With DFT (r2SCAN), we obtain for the (010) surface of FeB-type TiSi (space group Pnma) (9.1 Å film) a total DOS at the Fermi energy of 0.382 states/eV per atom.

With RPBE, we obtain for an Al3PAs2(100) slab (space group I-4m2, tetragonal) (4.0 Å thick layer) a computed energy gap of 2.0 eV.